First-principles data

zinc titanium nitride (ZnTiN$_{2}$) (I$\bar{4}$2d) was studied in HSE06+BSE, where its exciton binding energy (lowest direct state) equals 0.251 eV, its energy of the lowest optically active exciton equals 3.354 eV and its refractive index n at 589 nm with electron-hole interaction equals 2.899.
NbRu$_{4}$Ti$_{2}$W (P4/mmm) was studied in DFT-r2SCAN, where its theoretical density equals 10.84 g/cm³, its mean nearest-neighbour distance equals 2.680 Å, its a equals 4.402 Å, its lattice parameter c equals 6.141 Å and its average W-site bond length (8 nearest neighbors) equals 2.677 Å.
Within DFT-PBEsol, ScInW2N6 (Pm) is found to have a mean electronic dielectric constant ε$_{∞}$ of 8.364 and a mean long-wavelength refractive index of 2.892.
Ba2AuN (R-3m) was studied in DFT-PBEsol, where its frequency of the lowest Γ-point optical mode (negative values denote imaginary frequencies) equals 54.04 cm⁻¹.
Within BEEF-vdW, AgCa$_{3}$Sn$_{2}$ (P4/mmm) is found to have a density of states within about 0.2 eV of the Fermi energy of 0.485 states/eV per atom.
Within DFT-PBEsol, Cr$_{7}$Nb (I4/mmm) (remark: without LO-TO splitting) is found to have an ω$_{max}$(Γ) of 331 cm⁻¹.
Au$_{4}$Ti (I4/m) (+0.75% strain applied along the [100] axis) was studied in EAM (force field), where its frequency of the lowest Γ-point optical mode (negative values denote imaginary frequencies) equals 70.82 cm⁻¹.
Al$_{3}$Cu$_{2}$ (P$\bar{3}$m1) was studied in PET-OMat-S (machine-learned potential), where its volume equals 14.9 Å3/atom.
Al$_{2}$As$_{5}$BGa$_{2}$ (R3m) was studied in DFT-HSE06, where its volume equals 21.1 Å3/atom.
Within rVV10, AsFO (P2$_{1}$) is found to have a computed E$_{g}$^dir of 4.204 eV.
Within DFT-r2SCAN, Cu$_{2}$MgSe$_{4}$Si (Pmn2$_{1}$) (shear strain of +4.5% between the [010] and [100] directions) is found to have an energy difference ΔE with respect to the unstrained lattice of 3.355 meV per atom and a shear stress τ of 1.087 GPa.
Ca$_{2}$O$_{6}$TiZr (C2/m) was studied in SevenNet-l3i5 (machine-learned potential), where its frequency of the lowest Γ-point optical mode (negative values denote imaginary frequencies) equals 57.12 cm⁻¹.
Within DFT-HSE06, Ba$_{3}$Hf$_{2}$O$_{9}$Pb (P$\bar{3}$m1) is found to have a computed band gap of 4.64 eV.
Al2Tl2SSe3 (P3m1) was studied in DFT-r2SCAN, where its a equals 3.724 Å, its lattice parameter c equals 15.38 Å, its theoretical density equals 6.579 g/cm³, its mean nearest-neighbour distance equals 2.722 Å, its shortest Se–X distance (X in the first shell) equals 2.565 Å and its longest Se bond length in the first coordination shell equals 2.572 Å.
Within DFT-r2SCAN, Al$_{2}$HfTiZn$_{4}$ (P$\bar{6}$m2) is found to have a density of states within about 0.2 eV of the Fermi energy of 0.631 states/eV per atom.
Within PET-OMat-S (machine-learned potential), As$_{3}$GaIn$_{4}$P$_{2}$ (R3m) is found to have a Hill shear modulus of 28.63 GPa, a VRH-averaged elastic modulus E of 72.66 GPa, a stiffness matrix element C11 of 95.83 GPa, a stiffness matrix element C12 of 33.05 GPa, a stiffness matrix element C13 of 27.29 GPa and a stiffness matrix element C33 of 104.7 GPa.